Computed values

| Crystal | Symmetry | System | Method | Volume change [%] |
|---|---|---|---|---|
| Pb3Ti2SiO9 | P4/mmm | at 2.5 GPa | PBEsol | -1.238 |
| tetragonal TaAlO4 | P-4m2 | at 4.5 GPa | PBEsol | -2.130 |
| trigonal Zn2CdMg3O6 | P3m1 | at 7.5 GPa | PBEsol | -4.116 |
| tetragonal SnTiSr2O6 | P4/mmm | at 2 GPa | r²SCAN | -1.099 |
| rhombohedral Li2Br3 | R-3c | at 2 GPa | PBEsol | -6.770 |
| LaYPt4Ga4 | P4mm | at 16 GPa | PBEsol | -8.819 |
| CuInSn | I4mm | at 2 GPa | r²SCAN | -3.179 |
| Sr2ZrNbO6 | P4/mmm | at 3 GPa | PBE | -1.776 |
| tetragonal TeBr2 | P42/mnm | at 1 GPa | r2SCAN+D3(BJ) | -8.815 |
| tetragonal Nb2ZnSe6 | P42/mnm | at 6 GPa | PBE | -7.078 |
| AlB2-type HfB2 | - | at 8 GPa | PBEsol | -2.834 |
| tetragonal AgNaB2Se4 | I422 | at 4 GPa | PBEsol | -6.654 |
| Hf2GeSiO8 | I-4 | at 6 GPa | PBEsol | -2.303 |
| trigonal GaBNP | P3m1 | at 6 GPa | r2SCAN+rVV10 | -8.914 |
| hexagonal Hf2Ba2Se3Te3 | P-6m2 | at 2 GPa | PBE | -5.462 |
| orthorhombic MoSO6 | Pmn21 | at 1.5 GPa | rev-vdW-DF2 | -5.682 |
| tetragonal ordered Hf0.5Zr0.5O2 | P-4m2 | at 16 GPa | PBEsol | -6.617 |
| tetragonal VTaS5 | I4mm | at 3 GPa | PBEsol | -5.380 |
| tetragonal SnZnCu2O4 | P4mm | at 3 GPa | r2SCAN+D3(BJ) | -8.100 |
| rhombohedral Zr2NO | R-3m | at 7.5 GPa | PBEsol | -3.006 |
| tetragonal ZnSn4S5 | I4/mmm | at 3 GPa | r2SCAN+rVV10 | -6.761 |
| rhombohedral Cd4SrS5 | R-3m | at 3 GPa | PBEsol | -3.529 |
| tetragonal V2O5 | I4/mmm | at 5 GPa | r²SCAN | -3.328 |
| Sc5C3N | P63mc | at 1.5 GPa | PBEsol | -1.167 |
| hexagonal ZnPbTe2 | P-6m2 | at 0.5 GPa | PBE+D3(BJ) | -2.853 |
| hexagonal Al3Cu3Ir2 | P-6m2 | at 6 GPa | PBE | -3.551 |
| rhombohedral AuCuO2 | R-3m | at 2 GPa | PBE | -1.496 |
| tetragonal HfAl2PbO6 | P4/mmm | at 6 GPa | PBEsol | -2.666 |
| InGaPSb | P3m1 | at 1.5 GPa | PBEsol | -2.391 |
| tetragonal Ta2O5 | I4/mmm | at 5 GPa | PBE | -3.352 |
| tetragonal ZnGeSi2N4 | I-4 | at 6 GPa | PBEsol | -3.167 |
| tetragonal ordered W0.5Mo0.5O3 | P4mm | at 4.5 GPa | PBE | -3.517 |